First-principles data

As₃Ge₂PZn₂ (space group C2) was studied in MS1, where its formation energy equals -0.18 eV per atom.
Hg₆MgS₂Se₅ (space group R3m) was studied in vdW-DF-cx, where its formation energy equals -0.42 eV per atom.
Within GGA-PBEsol, Sb₂SeY₃ (space group P3̄m1) is found to have a formation energy of -1.43 eV per atom.
Within r2SCAN+rVV10, Ba₂Br₆KTl (space group R3) is found to have a formation energy of -2.21 eV per atom.